Computed values

compound, space group, case, functional, remark, result
Fe₃Co₂Ni, P4/mmm, "(110) facet, 6.1 Å slab", DFT (PBE), -, magnetization M 2.13 μB/atom
ZrWN₂, P6̄m2, "(112̄0) facet, 7.3 Å slab", DFT (PBE), doubtful: it includes the strain energy of another functional's geometry, surface energy per unit area 0.98 J/m2
InGaAlAs₃, Imm2, -, r²SCAN+D3(BJ), -, calculated widest gap in the density of states around EF 0.982 eV; calculated HOMO-LUMO gap 0.982 eV
alpha-MoO₃, -, "two-dimensional structure, 1-layer", vdW-DF-C09, -, formation energy from the elements -2.01 eV atom⁻¹
Zr₂TiC₃, Immm, "(001) facet, 4.9 Å slab", DFT (PBE), -, work function 3.32 eV
RuIn₃, P4₂/mnm, -, DFT (PBEsol), -, atomic volume 22.1 Å^3/atom
TiNbMo₂, Imm2, "(010) facet, 8.8 Å slab", DFT-LDA, -, calculated VBM–CBM gap 0.00 eV
Al₃PAs₂, P3m1, "(112̄0) facet, 4.0 Å slab", r²SCAN+D3(BJ), -, ionisation energy 6.02 eV
Ge2SiN4, I-42d, "In substituting for Ge, 1 in 8", DFT (PBEsol), -, ΔE_sub 2.16 eV
CoNi₂Si₆, I4/mmm, "(100) facet, 7.6 Å slab", DFT (PBE), -, average distance from each atom to its closest neighbor 2.324 Å; extent of the slab's atomic coordinates along the surface normal 5.859 Å; shortest interatomic distance d_min 2.276 Å
ordered Sc₀.₅In₀.₅N, R3̄m, "(112̄0) facet, 14.8 Å slab", r2SCAN meta-GGA, -, surface energy per unit area 2.29 J/m2
Ba₂ScGaO₄F₂, I4/mmm, -, SevenNet-l3i5 (machine-learned potential), -, formation energy from the elements -2.97 eV atom⁻¹
SnBiSbTe₄, C2/m, "two-dimensional structure, 2 ML", rVV10, -, electron affinity 4.61 eV
WMn2B4, Immm, "(010) surface, 6.2 Å film", DFT (PBE), -, magnetization M 0.62 μB/atom
GeSiO3, -, sheet, rVV10, -, calculated VBM–CBM gap 4.23 eV
MgZn5O6, P3m1, "neutral Zn vacancy (site 3 of 5), 36-atom cell, from the pure elements", DFT (PBE), -, defect formation enthalpy ΔHf 5.37 eV